Compound; Space group; System; Method; Remark; Result
4H-SiC; P63mc; Cl on C's site next to a vacancy of C, in its lowest form at each charge; HSE06; not checked against measurements; "lowest principal value of the force dipole tensor at defect charge q = +2, Fermi level at the top of the valence band (positive when it dilates the crystal) -6.2 eV; intermediate principal value of the elastic dipole tensor (positive = expansive) for charge state +2, Fermi level at the VBM 13.9 eV; most positive principal value of the elastic dipole tensor for charge state +2, Fermi level pinned at the VBM (positive for an expansive defect) 26.3 eV"
β-Si3N4(0001) surface with OH and NH densities of 6.0 and 6.0 nm⁻², respectively; -; "reaction N-H* + Hf(NMe2)4 → N-Hf(NMe2)3* + HNMe2 (Hf(NMe2)4 = tetrakis(dimethylamido)hafnium) at a full inhibitor layer of bis(dimethylamino)dimethylsilane (bound by SiMe2(NMe2)2 + H* → SiC4H12N* + C2H7N; 2.0 per nm²), 1.50 nm² of surface per supercell"; HSE06-D3(BJ)//r2SCAN+rVV10; "not checked against measurements; a surface atom is drawn up, over an unknown barrier; from a constrained structure, not a true saddle; other bonds change too; the slab has a lower form"; "transition-state energy referenced to the reactants at infinite separation 4.73 eV; activation energy from the adsorbed state 5.39 eV; change in transition-state energy due to the inhibitor (inhibited − uninhibited, most favorable site on each) 5.06 eV"
free-standing (111) slab of polar orthorhombic (Pca21) Hf0.5Zr0.5O2 with 5 cation layers; -; polar c axis, alternating Hf/Zr planes, 2 × (O → 2 F) per 45 Å² surface cell on each side; r2SCAN+rVV10; not checked against measurements; "ΔE_bulk of the parent phase relative to the m-phase (P21/c) 38.7 meV per cation; ΔE_vac (P+ surface minus P− surface) -3.16 eV; ionisation energy change ΔIE from the bare film (bulk band-edge reference, two-face average) 0.85 eV"
platinum–lead neutral-atom pair in isolation; -; lowest state found, referenced to the free atoms; scalar-relativistic MP2; "not checked against measurements; lacks spin-orbit coupling, which matters here"; "E_int at R = 1.2 Å 160.4 eV; E_int at R = 1.3 Å 103.6 eV; E_int at R = 1.4 Å 66.43 eV; E_int at R = 1.5 Å 41.18 eV; E_int at R = 1.6 Å 24.20 eV; E_int at R = 1.8 Å 5.882 eV"
TiN(111) covered by 2/3 ML O + 1/3 ML OH, both on the N sites that continue the bulk lattice; -; "N atom (in N2, which has no bond to the surface; bonded to N; accepting an H bond from O; one of 2 alike) of reacted N2O (split into N2 (with no bond to the surface) and O (on Ti)), adsorbed at a surface density of 1.08 × 10¹⁴ per cm²"; PBEsol ΔSCF on r2SCAN+rVV10 geometries; "not checked against measurements; an idealized termination; other products may be lower; a charge-transfer final state, so the main line may lie higher"; shift in the nitrogen 1s binding energy with respect to nitrogen bonded to nitrogen in gaseous N2O, once the adsorbate-free surface's work function is added -4.28 eV
sapphire (aluminum oxide); -; arsenic dopant on an aluminum site, charge +1, spin 1/2, about C3 symmetry, nucleus: O with 3 Al at 1.87 to 1.99 Å and 1 As at 1.93 Å, 1.93 Å from the atom with the most spin, mean of 3 alike; HSE06; this charge is never the stable one; "¹⁷O A-tensor eigenvalue of smallest magnitude -80.0 MHz; ¹⁷O HFC principal value Aii (second largest in magnitude) -80.2 MHz; ¹⁷O A-tensor eigenvalue of largest magnitude -153 MHz; core contribution to the ¹⁷O Fermi contact term 18.8 MHz"
AlN (aluminum nitride); P6_3mc; periodically ordered alloy containing 1 Ga_Al per 2 Al lattice sites, wurtzite, charge-neutral AlGaN2 supercell, space group P3m1, Ga occupying entire (0001) planes, uniaxial tension along [0001], other stress components relaxed; RPBE; "not checked against measurements; earlier instabilities weren't tested"; "ideal tensile strength (first maximum of the true stress) 30.4 GPa; ε_eng at peak tensile stress 13.5 %; change in ideal tensile strength relative to the pure host -14.5 %"
TaP; I41md; free-standing 0.65 nm thick (112) film, 6 atomic layers, unlike faces with the top one Ta-terminated, 300 K, current along [1-10]; PBEsol + non-self-consistent spin-orbit coupling on rescaled r2SCAN geometries; "not checked against measurements; functionals differ widely on its moments"; "ballistic conductance divided by width (Gb/W) 3.45 G₀/nm; ballistic Landauer conductance per cross-sectional area G/A 0.413 ×10¹⁵ S/m²; ballistic conductance per unit area normalised by its bulk value 10.8; σ/σ_bulk in the constant relaxation time approximation with τ = τ_bulk 5.29"
reaction of the [Ag(H2O)5]⁺ cation with the C2O4²⁻ dianion in water to produce [Ag(C2O4)(H2O)2]⁻ plus 3 H2O; -; ligand, in any protonation state: oxalate; PBE0-D3(BJ)/SMD//B3LYP-D4 with no outer waters; "the same calculation in ωB97M-V/SMD missed its lab check; the method's mean absolute error on like measurements is 8.8 log units; a structure keeps a stray imaginary mode"; decadic logarithm of the complexation constant at 25 °C 7.4
pristine Ru(0001); -; "bis(ethylcyclopentadienyl)ruthenium adsorbed on a full inhibitor layer of butylamine (bound by BuNH2 → C4H10N* + ½ H2; 2.5 per nm²), less one molecule per cell,, 1.57 nm² of surface per supercell"; transition-state theory on rev-vdW-DF2//r2SCAN+rVV10; "not checked against measurements; with estimated vibrations"; "Arrhenius activation energy of molecular desorption at 250 °C 1.41 eV; base-10 logarithm of the rate constant for desorption of the intact molecule in s⁻¹ at 150 °C 1.6; base-10 logarithm of the rate constant for desorption of the intact molecule in s⁻¹ at 250 °C 4.9; base-10 logarithm of the rate constant for desorption of the intact molecule in s⁻¹ at 350 °C 7.1"
a-InGaZnO4 model prepared by cooling at 3 K/ps; -; "O atom (bonded to 2 In and 1 Ga; to 2 In, 1 Ga and 1 Zn without the defect; 2.71 Å from the defect) at an O vacancy (charge 0; the missing O was bonded to 3 In and 1 Zn; nearest metals In at 1.4 Å, In at 2.0 Å, In at 2.7 Å, Zn at 2.7 Å and Ga at 3.1 Å)"; r2SCAN; "such values missed their lab check; a learned potential made the glass; it may ionize in a larger cell"; "oxygen-17 quadrupolar coupling C_Q 3.07 MHz; asymmetry parameter η of the electric field gradient tensor 0.29"
12.5 cat.% Al-doped HfO2 in the m-phase (P21/c) with 3.12% of its O sites vacant for charge balance and the dopants progressively filling adjoining cation layers perpendicular to the b direction of the ferroelectric cell; -; Hf28Al4O62 periodic cell, no epitaxial constraint, relaxed lattice; LDA; not checked against measurements; energy above the polar orthorhombic phase (Pca2_1) -45.2 meV per formula unit
rutile cell of 8 TiO2 formula units with 1 Ti replaced with Sr and 1 O atom removed; -; stress-free monoclinic cell (Cm), most stable ordering examined, axes of the rutile prototype with a ≤ b, constant-strain values for one domain at 0 K; r2SCAN+rVV10 with PBEsol's Born charges and ε∞; "this method missed its lab check; a very soft mode makes the permittivity uncertain along one axis; undoped rutile TiO2 comes out much too soft"; "orientationally averaged static dielectric constant 28.2; a-axis static dielectric constant 27.8; static permittivity εb 27.8; static relative permittivity along the c axis 28.9"
an O vacancy near the interface of amorphous SiO2 on amorphous InGaZnO4; -; 6.4 Å into the amorphous InGaZnO4 from interface 1, at a site bonded to 1 Ga + 1 In + 1 Zn; HISS; "one site in one model; a metastable level in HSE06; the glass itself may hold the carrier; the same calculation in HSE06 missed its lab check"; (+1/0) charge transition level above the VBM of amorphous InGaZnO4 2.72 eV
unmodified (10-10) surface of B4-type (wurtzite) ZnO; -; reaction Zn* + AlCl3(g) → [1 Al in Zn's place, with 1 Cl adsorbed]* + ZnCl2(g) at a top Zn atom (originally bonded to 3 O), periodic surface cell, 1.34 nm² in area; r2SCAN+rVV10; not checked against measurements; ΔE_rxn of the conversion -2.39 eV
MoOCl(a) → MoO(a) + Cl(a) on the Mo(111) facet; -; -; rev-vdW-DF2; this method missed its lab check; reaction barrier measured from the adsorbed reactant 0.33 eV